Calculated properties

With HSE06-D3(BJ)//r2SCAN+rVV10, we obtain for the reaction Si2H6(g) → SiH3* + SiH3* (dissociative adsorption; SiH3 goes to the Ge atom and SiH3 to the Ga atom) at the two atoms of one dimer (bare Ge and bare Ga) on 2×1-reconstructed Ge(001), otherwise H-terminated (in-plane supercell area 2.56 nm²) (remark: not checked against measurements; its electronic state is in doubt) an overall reaction energy, from the separated reactants to the product of -1.22 eV.

With r2SCAN+rVV10, we obtain for the reaction S-S + NH3 → S-NH2 + H-S of one molecule with one S-S bond in amorphous GeS2 (at one 2.05 Å bond picked for a low transition state and for a low product, with the attacked S bonded to 1 S and 1 Ge, and the leaving S to 1 S and 1 Ge at an angle of 104° to the bond) (remark: this method missed its lab check on reaction energies; a learned potential made the glass; other bonds change too) a ΔE_r with respect to the isolated gas molecule and the empty glass host (exothermic if < 0) of -0.44 eV.

With optB88-vdW//rev-vdW-DF2, we obtain for CH₃OH* → CH₂OH* + H* on Rh(211) precovered with 9.4 CO/nm² (slab cell with a surface area of 1.07 nm²) (remark: not checked against measurements) an energy change of the surface reaction, each species adsorbed on its own of 0.81 eV.

Calculations on the reaction La-O + HCl → La-Cl + H-O of one molecule with one La-O bond in glassy La₂O₃ (one typical site with d(La–O) = 2.46 Å, CN(attacked La) = 7 O, CN(leaving O) = 4 La, ∠La–O–La = 104°, 106° and 135° to this bond) with rev-vdW-DF2 on r2SCAN+rVV10 geometries (remark: the same calculation in r2SCAN+rVV10 missed its lab check on reaction energies; a learned potential made the glass; other bonds change too; the search is unsure in glasses with a metal; the molecule falls apart with no barrier; the attacked bond doesn't fully break; includes a lasting rearrangement of the glass) yield a ΔE_r with respect to the isolated gas molecule and the empty glass host (exothermic if < 0) of -1.18 eV.

Calculations on the reaction Y-O + H2 → Y-H + H-O of one molecule with one Y-O bond in glassy Y₂O₃ (one typical site with d(Y–O) = 2.49 Å, CN(attacked Y) = 5 O, CN(leaving O) = 4 Y, ∠Y–O–Y = 102°, 114° and 115° to this bond) with r2SCAN on r2SCAN+rVV10 geometries (remark: the same calculation in r2SCAN+rVV10 missed its lab check on reaction energies; a learned potential made the glass; other bonds change too; the search is unsure in glasses with a metal; the molecule falls apart with no barrier) yield a ΔE_r with respect to the isolated gas molecule and the empty glass host (exothermic if < 0) of 0.91 eV.

With ωB97M-V//r2SCAN+rVV10 with a CCSD(T) cluster correction, we obtain for the reaction Ga(CH3)2* + H* → GaCH3* + CH4(g) (elimination from an adsorbed fragment; the group's CH3 leaves with the other site's H) at the two atoms of one dimer (Ge-Ga(CH3)2 and Ge-H) on 2×1-reconstructed Ge(001), otherwise H-terminated (in-plane supercell area 2.56 nm²) (remark: not checked against measurements) a reaction energy ΔE_r to the isolated products of 0.75 eV, an E_rxn, adsorbed final state, no desorption of 0.57 eV and an energy of desorption of the gaseous product of 0.19 eV.

Calculations on the surface reaction Ta(CH₃)₂(NH)Cl* → Ta(CH₃)(NH)Cl* + CH₃* on the N termination of ε-phase TaN(101̄1) with rev-vdW-DF2 (remark: this method puts whole depositions too far uphill) yield an energy change of the surface reaction, each species adsorbed on its own of -0.59 eV.

With RPBE//rev-vdW-DF2, we obtain for the reaction Al(CH3)2ClF* → Al(CH3)ClF* + CH3* on Al/Ru-terminated RuAl(110) (remark: this method puts whole depositions too far uphill; an adsorbate has partly split) an energy change of the surface reaction, each species adsorbed on its own of -0.70 eV.